revPBE gives InSn(10-10) surface [#194] (4.0 Å thick layer) (remark: doubtful) a DOS near E_F (about ±0.2 eV) of 0.716 states/eV per atom.

PBEsol+SOC predicts that a (001) film of RuPt4 (about 14 Å thick ({110} on the underlying cubic axes), with Au for the outermost Pt) has a DOS near E_F (about ±0.2 eV) of 1.215 states/eV per atom.